| crystal | case | theory | remark | ΔE_seg (reference: same defect in bulk CuAl₂, negative = segregation favored) [eV] |
|---|---|---|---|---|
| diffusion of the Al self-interstitial along the Σ5 (310)[001] symmetric tilt grain boundary in θ-CuAl2 | - | RPBE | not checked against measurements; the defect's lowest form includes an antisite, and might come apart | -0.87 |
| diffusion of the Al vacancy along the coincidence interface of Al-terminated θ-CuAl2(001) with TiN(001) | 1:4 coincidence cell, rotation angle 0°, TiN strained by 0.3% and 0.3% | PBEsol | the same calculation in r2SCAN missed its lab check; an idealized interface | -0.26 |